La3MgAlS7 (P6_3), Ca_La center / r2SCAN with HSE06 band edges / zero-phonon line energy E_ZPL for capture of an electron by the defect with charge 0 2.94 eV / dFC (electron capture, initial charge state 0) 0.60 eV / mean phonon energy of the q → q − 1 electron-capture transition with q = 0 29 meV / lower bound on the Huang–Rhys factor S for electron capture in charge state 0 20.7 / classical energy barrier to non-radiative electron capture by the defect in charge state 0 2.27 eV / luminescence peak if a centre of charge 0 captures an electron radiatively 2.34 eV
Hg3Se2S (Cc), (001) surface, ending in Hg over Se2S and, on the other side, ending in 2 Hg over Se2S / r2SCAN+rVV10 / average surface formation energy 0.43 J m⁻² / mean surface stress (fxx + fyy)/2 (tension positive) 0.2 N/m
OsSbSe (P2_1/c), V_Sb center / DD-RSH-CAM / transition level ε(0/-) measured from the VBM 0.67 eV / transition level ε(0/-) measured down from the CBM 0.95 eV / transition level ε(-/2-) measured from the VBM 1.02 eV / transition level ε(-/2-) measured down from the CBM 0.61 eV / transition level ε(2-/3-) measured from the VBM 1.34 eV / transition level ε(2-/3-) measured down from the CBM 0.29 eV
Sr2Ga2S5 (Pbca), (001) surface, ending in S over Sr / r2SCAN meta-GGA / γ_surf 0.68 J m⁻²